Computed values

r2SCAN on r2SCAN+rVV10 geometries run on a free-standing (011) film of 8 cation layers cut from monoclinic (P21/c) Hf0.5Zr0.5O2, Hf and Zr in alternate planes, with 1 NH3 taken up on each face per 38 Å² cell (remark: not checked against measurements) finished: surface energy γ (mean of both faces, relative to the crystal and free NH3 at 0 K) = 0.96 J/m², energy with respect to the bulk monoclinic (P21/c) phase and isolated NH₃ at 0 K = 280.6 meV per cation, reaction energy per NH₃ taken up by the bare film (negative if exothermic) = -1.665 eV
HSE06 on r2SCAN+rVV10 geometries run on I41/amd TiO₂ (anatase) as a freestanding (110) slab 12 cation layers thick, surface loading of 3 H₂O for every 25 Å² of each face (remark: the same calculation in r2SCAN+rVV10 missed its lab check) finished: surface energy γ (mean of both faces, relative to the crystal and free H2O at 0 K) = -0.54 J/m², reaction energy per H₂O taken up by the bare film (negative if exothermic) = -0.938 eV
PBEsol run on Ir (space group Fm-3m), (430) surface, unreconstructed, vicinal to (110) (remark: not checked against measurements) finished: surface energy γ = 3.44 J/m²
r2SCAN on r2SCAN+rVV10 geometries run on M-phase (P21/c) HfO₂ (111) film with 3 layers of metal ions and vacuum on both sides, each face losing 4 O per 49 Å² and gaining 2 F for every O lost (remark: not checked against measurements) finished: surface energy γ (mean of both faces, relative to the crystal and free HF and H2O at 0 K) = -0.88 J/m², E − E_ref (ref.: bulk monoclinic P21/c with isolated HF and H₂O at 0 K) = -445.0 meV per cation, surface reaction energy for HF on the bare film, per O swapped for 2 F with H₂O eliminated (negative if downhill) = -1.781 eV
PBEsol run on platinum(501) surface (space group Fm3̄m), unreconstructed (100) vicinal (remark: not checked against measurements) finished: surface energy γ = 2.30 J/m² [experiment: Pt (Fm-3m): mean surface energy 2.28 J/m² (solid at melting point)]
LDA on rescaled PBEsol geometries run on molybdenum disilicide, (3 3 2̄) face, C11b structure, unreconstructed step edge on a vicinal of (110), 3rd-lowest-energy termination (PBEsol, μ at the midpoint between the pure-element limits), minimum coordination 5 on Mo, 1 Si atom per period missing compared with bulk and terraces (remark: not checked against measurements) finished: surface energy γ (chemical potentials midway between the pure elements' limits) = 2.93 J/m²
r2SCAN+rVV10 run on freestanding (110)-oriented film of SnO₂ in the α-PbO₂ structure (Pbcn, 2 cation layers thick), indices based on a 4.7 × 5.7 × 5.2 Å unit cell, bare surfaces (remark: not checked against measurements) finished: surface energy γ (mean of both faces) = 1.63 J/m², energy relative to bulk rutile (P42/mnm) = 1029.4 meV per cation, parent-crystal energy referenced to the bulk P42/mnm rutile phase = 41.3 meV per cation, abs(E_vac(top face) − E_vac(bottom face)) = 0.00 eV
PBEsol on r2SCAN+rVV10 geometries run on a free-standing (0001) film of 7 cation layers cut from wurtzite (P63mc) GaN, 2×2 cell, with 3 × (OH⁻ added on the positive face and H⁺ added on the negative face) per 35 Å² cell (remark: not checked against measurements) finished: surface energy γ (mean of both faces, relative to the crystal and free H2O at 0 K) = 0.24 J/m², E_rel (refs. bulk P63mc WZ and free H₂O, 0 K) = 37.8 meV per cation, total-energy change per pair of compensating surface charges, relative to the bare film, with H₂O consumed (negative if favored) = -4.194 eV
LDA on r2SCAN+rVV10 geometries run on T-phase (P42/nmc) ZrO₂ (112) film with 8 layers of metal ions and vacuum on both sides, indices based on a 3.6 × 3.6 × 5.2 Å unit cell, F substituted for 2 O per 37 Å² on each face, 2 F per O removed (remark: not checked against measurements; it may have no barrier to the lower form; only metastable) finished: surface energy γ (mean of both faces, relative to the crystal and free HF and H2O at 0 K) = -0.47 J/m², E − E_ref (ref.: bulk monoclinic P21/c with isolated HF and H₂O at 0 K) = -82.1 meV per cation, abs(E_vac(top face) − E_vac(bottom face)) = 0.00 eV
PBEsol on r2SCAN+rVV10 geometries run on free-standing θ-Al₂O₃(100) slab (C2/m) with 6 cation layers, indexed on a 11.8 × 2.9 × 5.6 Å cell, 2×1 supercell, 1 × (3 O replaced by 2 N) on each face per 33 Å² cell (remark: not checked against measurements) finished: surface energy γ (mean of both faces, relative to the crystal and free NH3 and H2O at 0 K) = 4.13 J/m², energy of formation from bulk α-phase (corundum, R3̄c), free NH₃ and free H₂O at 0 K = 795.0 meV per cation, energy above α (corundum, R3̄c) of the parent bulk crystal = 94.7 meV per cation, ΔE_rxn for the bare film reacting with NH₃ to release H₂O, per 3 O exchanged for 2 N (negative = exothermic) = 6.918 eV, abs(E_vac(top face) − E_vac(bottom face)) = 0.00 eV
PBEsol run on nickel(223) surface (space group Fm3̄m), unreconstructed (111) vicinal (remark: not checked against measurements) finished: surface energy γ = 2.54 J/m² [experiment: Ni (Fm-3m): mean surface energy 2.3 J/m²]
r2SCAN+rVV10 run on isolated slab of 10 cation layers cleaved from bulk α-Ga₂O₃ (corundum, R3̄c) along the (101̄0) plane, indexing cell 5.0 Å × 5.0 Å × 13.4 Å, HF uptake of 3 per 67 Å² per side (remark: not checked against measurements) finished: surface energy γ (mean of both faces, relative to the crystal and free HF at 0 K) = 0.50 J/m², E_rel (ref. bulk β C2/m + free HF, T = 0 K) = 104.0 meV per cation, ΔE_bulk of the parent phase relative to β (C2/m) = -1.3 meV per cation, reaction energy per HF taken up by the bare film (negative if exothermic) = -2.131 eV